Computed values

formula & case & method & remark & result \\
\hline
wurtzite ZnO with Na on 4.17% of the cation sites and B on 4.17% of the cation sites & stress-free, one quasi-random Zn44Na2B2O48 cell, single domain & HSE06 & the same calculation in r2SCAN+rVV10 missed its lab check & piezoelectric charge constant d33 9.3 pm/V; piezoelectric charge constant d31 -4.5 pm/V; piezoelectric charge constant d15 -9.7 pm/V; d33,f (clamped film, along c) 5.05 pm/V \\
polar orthorhombic (space group No. 29) Hf$_{0.5}$Zr$_{0.5}$O$_2$ co-substituted with Gd (12.5% of cation sites) and Ge (6.25% of cation sites) plus compensating O-site vacancies (3.12% of O sites) & fully relaxed, one Hf$_{13}$Zr$_{13}$Gd$_4$Ge$_2$O$_{62}$ special quasirandom structure (SQS), single-domain, x_1 along the long axis and x_3 along P, with P referenced to fluorite & r²SCAN & not checked against measurements & piezoelectric charge constant d33 -1.2 pm/V; piezoelectric charge constant d31 0.2 pm/V; piezoelectric charge constant d32 -1.6 pm/V; piezoelectric charge constant d15 4.9 pm/V; piezoelectric charge constant d24 17.1 pm/V; d33,f (clamped film, along c) -1.67 pm/V \\
polar orthorhombic (space group No. 29) ZrO$_2$ co-substituted with La (3.12% of cation sites) and Ga (3.12% of cation sites) plus compensating O-site vacancies (1.56% of O sites) & fully relaxed, one Zr$_{30}$LaGaO$_{63}$ special quasirandom structure (SQS), single-domain, x_1 along the long axis and x_3 along P, with P referenced to fluorite & r2SCAN+rVV10 & not checked against measurements & piezoelectric charge constant d33 -3.6 pm/V; piezoelectric charge constant d31 -1.7 pm/V; piezoelectric charge constant d32 -4.2 pm/V; piezoelectric charge constant d15 -2.4 pm/V; piezoelectric charge constant d24 6.9 pm/V; d33,f (clamped film, along c) -5.46 pm/V \\
polar orthorhombic (Pca21) HfO2 with Al on 6.25% of the cation sites, compensating vacancies on 1.56% of the O sites and uncompensated vacancies on 3.12% of the O sites & stress-free, one quasi-random Hf30Al2O61 cell, single domain, axis 1 the long one and 3 along the polarization as counted from fluorite & HSE06 & not checked against measurements & piezoelectric charge constant d33 -1.6 pm/V; piezoelectric charge constant d31 -2.7 pm/V; piezoelectric charge constant d32 -1.0 pm/V; piezoelectric charge constant d15 -2.8 pm/V; piezoelectric charge constant d24 9.4 pm/V; d33,f (clamped film, along c) -2.64 pm/V \\